DFT results

We ran r²SCAN on FrHF2 (I4/mcm) and found that its in-plane (ab) hole effective mass is 3.3 m_0 and its hole effective mass along the c axis is 3.7 m_0.
When SbBO3 (P-1) is calculated with r2SCAN+rVV10, the m*h (15° off [1−11]) is 0.51 m_0, the m*h (23° off [110]) is 1.2 m_0 and the m*h (15° off [011]) is 2.2 m_0.
We ran r²SCAN on FrK2Yb(PO4)2 (P-3m1) and found that its in-plane (ab) hole effective mass is 9.9 m_0 and its hole effective mass along the c axis is 15 m_0.
We ran r2SCAN+U on MnSn2F6 (C2/c) and found that its mh* along b is 0.94 m_0, its mh* (2° from c) is 2.1 m_0 and its hole eff. mass (2° from bc-plane normal) is 9.4 m_0.
We ran r2SCAN+rVV10 on TlYS2 (R-3m) and found that its in-plane (ab) hole effective mass is 0.60 m_0 and its hole effective mass along the c axis is 0.20 m_0.
When RbTi2Cl6 (C2/m) is calculated with r2SCAN+U+rVV10, the mh* along b is 3.2 m_0 and the hole eff. mass (4° from a) is 6.9 m_0.
When C2HN3 (Cmc2_1) is calculated with r²SCAN, the mh* along b is 0.91 m_0, the hole mass along the a-axis is 1.7 m_0 and the hole effective mass along the c axis is 2.1 m_0.
We ran r2SCAN+U+rVV10 on Cr2MoO8 (Cm) and found that its mh* along b is 8.2 m_0 and its hole effective mass along the c axis is 47 m_0.
We ran r²SCAN on Pb3Y2Sn3S12 (Pmc2_1) and found that its hole effective mass along the c axis is 0.77 m_0, its hole mass along the a-axis is 1.0 m_0 and its mh* along b is 18 m_0.
When Li5Ni3Sn2O10 (P-1) is calculated with r2SCAN+U, the m*h (10° off [101]) is 2.0 m_0, the hole effective mass mh* at 16° from the b* axis is 3.0 m_0 and the m*h (24° off [10−1]) is 5.9 m_0.
When PrMnGeO5 (P-1) is calculated with r2SCAN+U, the hole effective mass at 5° from the b axis is 1.5 m_0 and the hole mass 15° off the ab-plane normal is 11 m_0.
When RbSe3S (P-1) is calculated with r2SCAN+rVV10, the m*h (15° off [011]) is 0.63 m_0, the hole eff. mass (14° from bc-plane normal) is 1.3 m_0 and the hole effective mass at 23° from the b axis is 3.0 m_0.
When TlMnFeCl6 (P312) is calculated with r2SCAN+U+rVV10, the in-plane (ab) hole effective mass is 1.5 m_0 and the hole effective mass along the c axis is 1.4 m_0.
We ran r²SCAN on ordered Ga0.5Al1.5O3 (P-1) and found that its mh* (30° from c) is 2.5 m_0, its hole eff. mass (27° from bc-plane normal) is 3.0 m_0 and its hole effective mass at 2° from the b axis is 6.5 m_0.
When C7H7BrN2O (P2_1) is calculated with r2SCAN+rVV10, the mh* (18° from c) is 1.4 m_0, the mh* along b is 9.8 m_0 and the hole eff. mass (18° from bc-plane normal) is 10 m_0.
We ran r2SCAN+rVV10 on MgCd2I6 (C2/m) and found that its mh* along b is 1.0 m_0, its hole eff. mass (7° from a) is 1.1 m_0 and its hole mass 7° off the ab-plane normal is 1.4 m_0.
We ran r²SCAN on AuCrS2 (R3m) and found that its in-plane (ab) hole effective mass is 1.8 m_0 and its hole effective mass along the c axis is 0.66 m_0.
We ran r2SCAN+U on BaZnFe6O11 (R-3m) and found that its in-plane (ab) hole effective mass is 3.1 m_0.
We ran r2SCAN+rVV10 on RbCd2ScBr8 (C2/m) and found that its m*h (5° off [101]) is 1.9 m_0, its m*h (12° off [10−1]) is 7.5 m_0 and its mh* along b is 9.3 m_0.
We ran r²SCAN on Tl3Bi(AsO4)2 (P-3m1) and found that its in-plane (ab) hole effective mass is 1.2 m_0 and its hole effective mass along the c axis is 1.3 m_0.
When Na2LiGaF6 (P2_1/c) is calculated with r²SCAN, the mh* (10° from c) is 8.4 m_0, the mh* along b is 22 m_0 and the hole eff. mass (10° from bc-plane normal) is 39 m_0.
We ran r2SCAN+U+rVV10 on C3H11MnNO8P2 (P-1) and found that its mh* along b is 24 m_0.
When hcp Ar (P6_3/mmc) is calculated with r2SCAN+rVV10, the in-plane (ab) hole effective mass is 7.0 m_0 and the hole effective mass along the c axis is 6.6 m_0.
When Sr2InSbSe5 (Cmc2_1) is calculated with r2SCAN+rVV10, the hole mass along the a-axis is 0.34 m_0, the hole effective mass along the c axis is 0.45 m_0 and the mh* along b is 1.7 m_0.